When bis(dimethylamino)dimethylsilane adsorbed on amorphous Si3N4 with 4.3 NH2 and 4.3 NH per nm² (1.16 nm² cell) is calculated with HSE06-D3(BJ)//r2SCAN+rVV10 (remark: not checked against measurements; one patch of a glass that a learned potential made; the slab has a lower form), the molecular ΔE_ads (negative for binding) is -0.81 eV. When an isolated neutral Si–Ge atom pair (spin-polarized (unrestricted), lowest state found) is calculated with scalar-relativistic r2SCAN, the net number of unpaired spins at a separation of 1.8 Å is 2 and the net number of unpaired spins at a separation of 2 Å is 2. When AlMe2Cl adsorbed on Pt(111), with a quarter layer of O in fcc hollows (2×2) (molecular adsorbate, areal density 0.94 nm⁻²) is calculated with rev-vdW-DF2 (remark: not checked against measurements; at best metastable, as a reacted form is lower in r2SCAN+rVV10), the ΔE_ads relative to ½ [Al(CH3)2Cl]2(g) is -1.02 eV. We ran LDA on Y-doped polar orthorhombic Hf0.5Zr0.5O2 (Pca2₁) with Y on 12.5% of cation sites and charge-compensating vacancies on 3.12% of O sites ((111) film, biaxial strain ε = 0%, one quasi-random cation arrangement in a Hf14Zr14Y4O62 cell) (remark: not checked against measurements) and found that its unit-cell dimension a is 5.188 Å, its b-axis lattice constant is 5.042 Å and its c is 5.085 Å. When gaseous GaMe(OH2) (name: aqua(methyl)gallium) is calculated with ωB97M-V//ωB97X-D3(BJ), the energy change on structural relaxation of the cation after vertical ionization is -0.37 eV. When wurtzite ZnO with a zinc vacancy at a 180° domain wall on the (21-30) plane (IDB* with kinks 2.5 u.c. apart, migration step = shift of the existing kinks, q = -2, A_wall = 89 Å² per defect) is calculated with r2SCAN+rVV10 (remark: not checked against measurements; uncorrected for its images' field, which can attract the wall), the trapping energy of the defect at the domain wall, positive if attractive is 0.369 eV and the magnitude of ΔE between the domains on either side of the wall is 0.000 eV. We ran PBE0-D3(BJ) on r2SCAN+rVV10 geometries on one N2 molecule in amorphous SiBCN containing 8 atomic percent hydrogen (modeled as Si28B24N54C8H10) (remark: not checked against measurements; the glass is a bond-switching model; for the intact gas, which may also react with the glass; in some cells counted from a lower form of the glass, or what the saddle joins is unconfirmed, or the top is approximate, as no saddle converged) and found that its median E_a for diffusion (highest transition state on the easiest route through the glass vs. the most stable site, n = 5 cells) is 1.60 eV. When an O atom (bonded to 3 Ga at 1.86 to 1.89 Å) (the highest in coupling of 3 such) in amorphous Ga2O3 (defect-free, quenched sample 1) is calculated with r2SCAN (remark: such values missed their lab check; a learned potential made the glass), the NQCC C_Q for ¹⁷O is 6.84 MHz and the EFG tensor asymmetry is 0.21. When a substitutional zirconium impurity at the boron site (Zr_B) in cubic BP is calculated with r2SCAN with HSE06 band edges (remark: this method missed its lab check), the most positive stable charge is 1 e and the lowest stable net charge is 0.00 e. When the perovskite phase of BaZrO3 ((001) film at +1% biaxial strain, space group Fmmm, pseudocubic axes a ≤ b, single domain at 0 K and fixed strain) is calculated with r2SCAN+rVV10 with PBEsol's Born charges and ε∞ (remark: not checked against measurements; its symmetry isn't settled), the large-signal out-of-plane permittivity over ±1 MV/cm is 42.7, the out-of-plane induced polarization at 1 MV/cm is 3.69 μC/cm² and the stored energy density U (E = 1 MV/cm, out of plane) is 1.84 J/cm³. When the reaction H* + H* → H2(g) (recombinative desorption) at neighbouring atoms of two dimers in one row (Si-H and C-H) on Si(001)-(2×1):H (in-plane supercell area 2.36 nm²) is calculated with HSE06-D3(BJ)//r2SCAN+rVV10 with a ωB97M-V cluster correction (remark: r2SCAN+rVV10 missed its lab check on barriers), the E_act is 3.64 eV. When the 180° domain wall on (10-10) in wurtzite AlN (the zigzag inversion boundary IDB*, at +1% biaxial strain across the polar axis) is calculated with HSE06 on r2SCAN+rVV10 geometries (remark: not checked against measurements; small changes of the gap are unreliable), the calculated bandgap (of a single domain, on the supercell's k-mesh) is 5.41 eV, the calculated bandgap (with the walls, on the supercell's k-mesh) is 5.30 eV, the VBM shift relative to a single domain is 0.08 eV and the E_c − E_c(single domain) is -0.03 eV. When Al randomly substituted for Mo in cubic Mo in Im-3m (6.0 defects per 100 lattice sites) is calculated with PBEsol, the theoretical density is 10.1 g/cm^3 and the volume change relative to the perfect crystal with the same number of lattice sites (uncertainty at least 0.5 percentage points) is -0.4 %. We ran RPBE//r2SCAN+rVV10 on the reaction Si2H6(g) → SiH3* + SiH3* (dissociative adsorption) at the two atoms of one dimer (bare Si and bare Si) on otherwise H-covered Si(001)-2×1, with one Ga atom in the nearest like top site that isn't bonded to the site (no H on Ga, 2.36 nm² cell) (remark: r2SCAN+rVV10 missed its lab check on barriers) and found that its ΔE‡ (from the adsorbed state) is 0.46 eV, its transition-state energy relative to the separated reactants is 0.63 eV, its ΔE‡_rev is 2.54 eV and its overall energy barrier (largest rise from any state to a later one) is 0.63 eV. When the gas-phase dissociative electron attachment e⁻ + WF2(OH) → WF2⁻ + OH is calculated with ωB97M-V//ωB97X-D3(BJ) (remark: not checked against measurements; a ground state's spin is unsure), the thermochemical threshold at 0 K is 3.22 eV. We ran LC-ωPBE-D3(BJ)/SMD//B3LYP-D4 on Si-H bond oxidation by H2O2 in aqueous solution (Si cluster model Si(SiH3)2F-H) (reactants plus 3 explicit H2O, etchant conc. 1 M, multistep oxidative route) (remark: this method missed its lab check; the change with temperature is unreliable) and found that its log₁₀(k_TST/s⁻¹) per bond (80 °C, [etchant] = 1 M) is -6.8. When the gas-phase reaction Si(CH3)2(N(CH3)2)2 + SiH(OSiH3)3 → SiH(CH3)2(N(CH3)2) + Si(OSiH3)3(N(CH3)2) (second reactant: a molecular model of a hydride; surface modeled: silica) is calculated with transition-state theory with Eckart tunneling on ωB97M-V//ωB97X-D3(BJ) (remark: not checked against measurements), the log10 rate constant (cm3 molecule-1 s-1, 100 °C, high-P limit) is -31.5, the log10 rate constant (cm3 molecule-1 s-1, 200 °C, high-P limit) is -28.5, the log10 rate constant (cm3 molecule-1 s-1, 300 °C, high-P limit) is -26.5 and the log10 rate constant (cm3 molecule-1 s-1, 400 °C, high-P limit) is -25.1. We ran DD-PBE0 on HSE06 geometries on a defect pair of a substitutional nitrogen impurity at the oxygen site and a vacancy on the oxygen sublattice (N_O–V_O) in rutile SnO2 in P4_2/mnm (charge +2, spin 1/2, about C2v symmetry, nucleus: Sn with 5 O at 2.03 to 2.06 Å and 1 N at 2.25 Å, 2.25 Å from the atom with the most spin) (remark: the isotropic part lacks core polarization) and found that its isotropic ¹¹⁹Sn hyperfine coupling constant A_iso is 148 MHz and its anisotropic ¹¹⁹Sn hyperfine coupling constant b (A∥ = a + 2b) is 6.15 MHz. We ran HSE06 ΔSCF on an O atom (bonded to 3 Sn at 1.98 to 2.05 Å; 0.9 Å into the rutile SnO2 from the interface) in a stack of amorphous SiO2 on rutile SnO2(101) (remark: atoms' shifts narrowly missed their lab check; one small model of the interface) and found that its core-level O 1s binding-energy shift (relative to the mean line inside the rutile SnO2) is -0.06 eV. We ran rev-vdW-DF2 on the reaction Rh(cod)(Cp)* + O* → Rh(cyclo[CCHCHCHCH])(cod)* + OH* on Rh(211) (cod: 1,5-cyclooctadiene) (remark: this method missed its lab check) and found that its transition-state energy relative to the separately adsorbed reactants is 1.17 eV. When gaseous CNMe (name: methyl isocyanide) is calculated with ωB97M-V//ωB97X-D3(BJ), the vertical ionization energy is 11.51 eV and the ionization energy (adiabatic) is 11.43 eV. When a Zn atom (bonded to 4 O; 2.74 Å from the defect) at interstitial H (charge +1; as a hydroxyl; nearest metals In at 2.6 Å, In at 2.7 Å, Zn at 2.7 Å, Zn at 2.8 Å and Zn at 3.0 Å) in a-In–Ga–Zn–O with cation ratio In:Ga:Zn = 2:1:2 is calculated with HSE06 on r2SCAN geometries (remark: such values missed their lab check; a learned potential made the glass), the ⁶⁷Zn quadrupole coupling C_Q (eQV_zz/h) is 38.9 MHz. We ran LDA on polar orthorhombic (Pca21) Hf0.5Zr0.5O2 with Ga on 6.25% of the cation sites and compensating vacancies on 1.56% of the O sites (stress-free, one quasi-random Hf15Zr15Ga2O63 cell, uniform polarization reversal with oxygen crossing the cation planes, through Pbcm) (remark: the same calculation in r2SCAN+rVV10 missed its lab check; real films switch at far lower fields) and found that its forward intrinsic coercive field (maximum-slope estimate from the switching path) is 17.0 MV/cm and its homogeneous-switching coercive field from the path's steepest slope, backward is 15.7 MV/cm. We ran r2SCAN on a single Si vacancy at the mixed Sc/Si-terminated ScSi(010) surface (CrB type) (most stable termination, unreconstructed) (remark: not checked against measurements; uses lower magnetic states in which it wasn't relaxed) and found that its jump attempt frequency across [001] in Vineyard's harmonic transition state theory is 75 THz and its imaginary frequency of the transition state across [001] (absolute value) is 3.2 THz. We ran HSE06 ΔSCF on r2SCAN+rVV10 geometries on an N atom (bonded to 2 C, and to Al of the surface) of intact adsorbed pyridine on bare α-Al2O3(0001) (coverage 0.73 per nm²) (remark: less sure, as electrons probably drifted into a level that the hole pulls down) and found that its binding energy E_b of the nitrogen 1s level with respect to the vacuum level of the surface without adsorbates (calibrated to one measured line) is 406.04 eV. When the band of the Si-H stretch of SiH bonded to Ge and two Si (one mode per cell) at the reacting site before the step SiH2Cl2(g) → SiHCl2* + H* (at two bonded surface atoms (bare Ge and bare Ge)) on H-terminated Si(110) (apart from the reaction site) (1.3 nm² per periodic cell) is calculated with r2SCAN+rVV10 (remark: not checked against measurements; this method's intensities are noisy on Si and Ge, and weak ones by twofold or more), the IR intensity per cell with the field normal to the surface is 7.5 km/mol. When the gas-phase reaction CH2Cl2 → CH2Cl + Cl is calculated with a collision-limit estimate on ωB97M(2)//PBE0-D3(BJ) (remark: not checked against measurements), the log₁₀ of the upper-bound high-pressure-limit rate coefficient in s⁻¹ at 200 °C is -19.1, the log₁₀ of the upper-bound high-pressure-limit rate coefficient in s⁻¹ at 300 °C is -12.7 and the log₁₀ of the upper-bound high-pressure-limit rate coefficient in s⁻¹ at 400 °C is -8.3. When Ge_Se in free-standing monolayer 2H-MoSe2 is calculated with rev-vdW-DF2 (remark: a lower bound, as the guest's own compounds aren't counted; not checked against measurements), the E^f(q = 0) at the Mo-rich limit, Ge chemical potential set by bulk Ge in the diamond structure is 1.83 eV and the E^f(q = 0) at the Se-rich limit, Ge chemical potential set by bulk Ge in the diamond structure is 2.75 eV. We ran RPBE//r2SCAN+rVV10 on the etch step HCl(g) → Cl (on 1 Hf) + H (on 1 O) (HCl splitting its H-Cl bond, starting over Hf and O) on bare monoclinic HfO2(-111) (1.31 nm² cell) (remark: not checked against measurements) and found that its reaction energy with the separated reactants as the zero of energy is -1.29 eV. When monoclinic (P21/c) HfO2 with Ce on 12.5% of the cation sites (clamped to the polar phase's (111) plane at +2% biaxial strain, in its own lowest orientation, one quasi-random Hf28Ce4O64 cell) is calculated with r2SCAN (remark: not checked against measurements), the calculated bandgap (counting any defect levels) is 2.48 eV. When a C atom (bonded to 3 H and C; one of 3 alike) of intact adsorbed GaEt3 on clean TiN(100) (surface coverage 0.86 nm⁻²) is calculated with r2SCAN ΔSCF on r2SCAN+rVV10 geometries (remark: not checked against measurements), the initial-state part of the C 1s shift (relative to C bonded to 3 H and C in gaseous GaEt3, after adding the adsorbate-free surface's work function) is -0.05 eV. We ran LAK + defect scattering theory on interstitial P in MoSi2 in I4/mmm (remark: not checked against measurements; only the initial slope, as a whole at.% may add far less; may not be converged with the cell's size) and found that its direction-averaged residual resistivity per atomic percent in the dilute limit is 496 μΩ cm per at.%.